Computed values

At the HSE06 hybrid DFT level, Tl₃BiCl₆ [P4₂/m, no. 84] shows a computed least direct gap of 3.69 eV.

At the r2SCAN meta-GGA level, the (110) surface of La3Ni6Si2 [Im-3m] (remark: on the LaNiSi side of (110), N next to La, H to La and Si) shows an energy of NH3's fragments side by side in r2SCAN of -2.03 eV.